Task: estimate the r2SCAN result for Ba2O6UZn in Fm-3m.
Answer: shear modulus 50 GPa and Young's modulus 133 GPa

Q: What does r2SCAN+U give for LuCuO3 in Cmc21?
A: The shear modulus is 72.5 GPa and the Young's modulus is 189 GPa.

Task: estimate the r2SCAN result for HgMgS4Zn2 in I-4.
Answer: shear modulus 25 GPa and Young's modulus 67 GPa

Q: What does r2SCAN give for Co2TiZn in Fm-3m?
A: The shear modulus is 86 GPa and the Young's modulus is 215 GPa.

Task: estimate the r2SCAN result for ZrNbMoN2 in P4/nmm.
Answer: shear modulus 158 GPa and Young's modulus 399 GPa

Task: estimate the r2SCAN result for Ca2Bi2(PO4)3Cl in P1.
Answer: shear modulus 34 GPa and Young's modulus 86 GPa

Q: What does r2SCAN give for SrCu2S2 in I41/amd?
A: The shear modulus is 17 GPa and the Young's modulus is 46 GPa.

Task: estimate the r2SCAN result for AlBaNaO6W in P42/mmc.
Answer: shear modulus 105 GPa and Young's modulus 264 GPa

Q: What does r2SCAN give for B2BeO4 in I4cm?
A: The shear modulus is 33 GPa and the Young's modulus is 85 GPa.

Q: What does r2SCAN+U+rVV10 give for CsCu4F12Rb in C2?
A: The shear modulus is 26 GPa and the Young's modulus is 67 GPa.

Task: estimate the r2SCAN result for C4Nb5Ti in C2/m.
Answer: shear modulus 115 GPa and Young's modulus 296 GPa

Task: estimate the r2SCAN result for CCrFeMn in Pna21.
Answer: shear modulus 114 GPa and Young's modulus 274 GPa